First-principles data

| Crystal | Case | Method | Number of gauche bonds in the tails [per cell] | Mean number of bonds to the surface [per molecule] | Mean bond length from the molecule's N to the surface's Ta [Å] |
|---|---|---|---|---|---|
| bare Ta(110) surface | ordered monolayer of the amine C8H19N (R-NH2 → RNH2*, R = octyl), 3.72 molecules per nm², 2 per cell | rev-vdW-DF2 | 0 | 1 | 2.33 |